crystal	space group	theory	remark	result
orthorhombic silicon phosphide (SiP)	Pnnm	HSE06	-	median photon energy of the optical transitions 5.070 eV
monoclinic Ba4Sn3TeS12	Pm	HSEsol	-	median photon energy of the optical transitions 5.626 eV
cubic RhPS	P2_13	r2SCAN	-	median photon energy of the optical transitions 3.662 eV
Li2HfTiRh2Pb2	P-4m2	PBEsol	-	median photon energy of the optical transitions 2.626 eV; formation energy referenced to the F-43m phases of LiHfRhPb and LiTiRhPb 2.522 meV atom⁻¹
orthorhombic Rb2LiSb (rubidium lithium antimonide)	Cmcm	HSE06	-	median photon energy of the optical transitions 3.298 eV
cubic Ba3SiS5	P-43m	PBEsol	-	median photon energy of the optical transitions 6.013 eV
orthorhombic Cu4In4Se5S3	Imm2	B3LYP	-	median photon energy of the optical transitions 5.577 eV
BaTeS3	Pnma	r2SCAN	-	median photon energy of the optical transitions 4.765 eV
orthorhombic RbCsAu4As2 (rubidium cesium gold arsenide)	F222	PBEsol	-	median photon energy of the optical transitions 1.845 eV
monoclinic Hg2V2O7 (mercury vanadium oxide)	C2/m	PBEsol	-	median photon energy of the optical transitions 5.047 eV
monoclinic CaH4SeO6	C2/c	TASK	-	median photon energy of the optical transitions 12.99 eV
orthorhombic zinc diphosphide (ZnP2)	Pna2_1	HSE06	-	median photon energy of the optical transitions 5.435 eV
Ge4SeTe2S	Cm	B3PW91	doubtful	median photon energy of the optical transitions 2.588 eV
WTeO6	R-3	SCAN+rVV10	-	median photon energy of the optical transitions 5.561 eV
monoclinic Au2SiO3	Cc	HSE06	-	median photon energy of the optical transitions 7.618 eV
tetragonal AgH4WNS4	I-4	r2SCAN+D3(BJ)	-	median photon energy of the optical transitions 4.990 eV